First-principles data

1. glassy Ga2O3, Ga atom (bonded to 5 O at 1.86 to 2.05 Å), defect-free, quenched sample 8: HSE06 on r2SCAN geometries (remark: such values missed their lab check; a learned potential made the glass; the sign means little, as η is near 1) ⁷¹Ga NMR quadrupolar coupling parameter C_Q 9.7 MHz
2. amorphous Ga-Zn-O with Ga:Zn = 5:1, Ga atom (bonded to 4 O at 1.82 to 1.86 Å) (the 2nd highest in coupling of 3 such), defect-free, quenched sample 3: HSE06 on r2SCAN geometries (remark: such values missed their lab check; a learned potential made the glass; the sign means little, as η is near 1) ⁷¹Ga NMR quadrupolar coupling parameter C_Q 15.1 MHz
3. amorphous Ga-Zn-O with Ga:Zn = 2:1, Ga atom (bonded to 4 O; to 5 O without the defect; 2.38 Å from the defect) at an O vacancy (charge 0; the missing O was bonded to 2 Ga and 1 Zn; nearest metals Ga at 1.7 Å, Zn at 1.7 Å, Ga at 2.4 Å, Ga at 3.2 Å and Ga at 3.5 Å): r2SCAN meta-GGA (remark: such values missed their lab check; a learned potential made the glass) ⁷¹Ga NMR quadrupolar coupling parameter C_Q -15.2 MHz, asymmetry parameter of the nuclear quadrupole interaction 0.55
4. amorphous In-Ga-O with In:Ga = 1:5, Ga atom (bonded to 4 O; 3.86 Å from the defect) at an O vacancy (charge 0; the missing O was bonded to 3 Ga; nearest metals Ga at 1.9 Å, Ga at 2.2 Å, Ga at 2.4 Å, Ga at 2.6 Å and Ga at 3.9 Å): HSE06 on r2SCAN geometries (remark: such values missed their lab check; a learned potential made the glass) ⁷¹Ga NMR quadrupolar coupling parameter C_Q 21.4 MHz
5. amorphous Ga-Zn oxide (Ga:Zn = 1:1), Ga atom (bonded to 4 O; 3.46 Å from the defect) at an O vacancy (charge 0; the missing O was bonded to 2 Ga and 1 Zn; nearest metals Ga at 1.6 Å, Zn at 1.7 Å, Ga at 2.8 Å, Zn at 3.0 Å and Ga at 3.2 Å): HSE06 on r2SCAN geometries (remark: such values missed their lab check; a learned potential made the glass) ⁷¹Ga NMR quadrupolar coupling parameter C_Q 17.5 MHz
6. amorphous 1:4:1 indium-gallium-zinc oxide, Ga atom (bonded to 5 O; 3.44 Å from the defect) at an O vacancy (charge +2; the missing O was bonded to 1 In and 2 Ga; nearest metals Ga at 2.6 Å, In at 2.6 Å, Ga at 2.8 Å, Ga at 3.0 Å and Ga at 3.2 Å): HSE06 on r2SCAN geometries (remark: such values missed their lab check; a learned potential made the glass; the sign means little, as η is near 1) ⁷¹Ga NMR quadrupolar coupling parameter C_Q -16.0 MHz